{"compound": "Fe₅Al₂Si", "space_group": "No. 69", "method": "DFT-r2SCAN", "remark": "doubtful: the average over energy may be far from the value at the Fermi level itself, and can even change the other way", "density of states N(E) averaged over approximately EF ± 0.4 eV [states/eV per atom]": 0.531}
{"compound": "La2SiGe", "space_group": "P21/m", "method": "DFT-HSE06", "density of states N(E) averaged over approximately EF ± 0.4 eV [states/eV per atom]": 0.616, "ΔE_mix vs. Cmcm LaGe and Cmcm LaSi [meV atom⁻¹]": 7.205}
{"compound": "ZrTaW₂C₄(0 1 0)", "space_group": "No. 11", "system": "slab thickness = 6.2 Å", "method": "DFT-PBEsol", "work function [eV]": 4.0}
{"compound": "HfZr4Zn5", "space_group": "P4/mmm", "method": "HISS", "calculated VBM–CBM gap [eV]": 0.0}
{"compound": "In2Ga2AsSb3", "space_group": "Amm2", "method": "DFT (LDA)", "remark": "doubtful: it includes the strain energy of another functional's geometry", "enthalpy of formation [eV atom⁻¹]": -0.1}
{"compound": "Pd₂Si", "space_group": "No. 225", "system": "Bi-on-Si substitution, 1 out of 8", "method": "DFT-HSE06", "remark": "doubtful: it includes the strain energy of another functional's geometry", "substitution energy E_sub [eV]": 2.2}
{"compound": "RaPtBiO₆", "space_group": "No. 149", "system": "neutral O interstitial, 27-atom supercell, elemental reference states", "method": "DFT-PBEsol", "E_f [eV]": 2.7}
{"compound": "BaN₃Cl", "space_group": "No. 11", "system": "C-on-N substitution (3-fold site), 1 out of 18", "method": "DD-PBE0", "calculated ε(lowest unoccupied) − ε(highest occupied) [eV]": 3.496, "total magnetization of the cell [μ_B]": 1, "highest spin magnetic moment among all atomic sites [μ_B]": 0.298}
{"compound": "Ag5In2Sn2", "space_group": "P-1", "system": "(010) surface, 10.2 Å film", "method": "DFT-r2SCAN", "γ_surf [J m⁻²]": 0.6}
{"compound": "CsAlTe₂(1 0 0)", "space_group": "No. 15", "system": "slab thickness = 11.1 Å", "method": "DFT-HSE06", "EA [eV]": 2.5}
{"compound": "orthorhombic CaPbO₃(1 0 0)", "system": "slab thickness = 5.9 Å", "method": "DFT-PBEsol", "E_vac − E_VBM [eV]": 5.7}
{"compound": "Ca₃Ni₂Ga₃(0 1 0)", "space_group": "No. 12", "system": "slab thickness = 10.2 Å", "method": "DFT-PBEsol", "work function [eV]": 3.6}